{"formula": "TiOI", "sg": "Pmmn", "case": "gap: HSE06, wavelength: 589, thickness: 500", "xc": "r2SCAN+U+rVV10 with independent particles and HSE06's gap", "variation of the optical absorption onset with polarisation [eV]": 0.19, "optical absorption coefficient α at 589 nm [per μm]": 0.03, "theoretical maximum solar cell efficiency for a film 500 nm thick [%]": 8.6, "ion-clamped dielectric constant within the independent-particle approximation (IPA)": 5.01}
{"formula": "lutetium hafnium tantalum oxide LuHfTaO6", "sg": "C2/c", "xc": "HSE06", "magnetization M [μ_B/atom]": 0.0}
{"formula": "cadmium iron chloride CdFeCl4", "sg": "P-42c", "xc": "r2SCAN+U", "ρ_calc [g cm⁻³]": 2.97, "signed distance to the hull of all other phases (positive above) [meV atom⁻¹]": 86}
{"formula": "Na2Ca2NCl3", "sg": "R-3m", "xc": "r2SCAN", "ρ_calc [g cm⁻³]": 2.55, "signed distance to the hull of all other phases (positive above) [meV atom⁻¹]": 18, "cohesive energy [eV/atom]": 3.82}
{"formula": "lanthanum yttrium telluride LaYTe3", "sg": "Cmcm", "xc": "BEEF-vdW", "calculated minimum vertical gap between the valence and conduction bands [eV]": 0.64}
{"formula": "MgIn2Po4", "sg": "I-42m", "xc": "HSE06", "calculated minimum vertical gap between the valence and conduction bands [eV]": 0.50}
{"formula": "BaSrCaP2", "sg": "Cmc21", "xc": "r2SCANh", "cell volume per atom [Å³ per atom]": 32}
{"formula": "Hf5IrAu4 intermetallic", "sg": "P4/n", "xc": "PBE", "ρ_calc [g cm⁻³]": 15.95, "signed distance to the hull of all other phases (positive above) [meV atom⁻¹]": 81, "cohesive energy [eV/atom]": 5.70, "electronic DOS g(EF) [per eV per atom]": 0.60}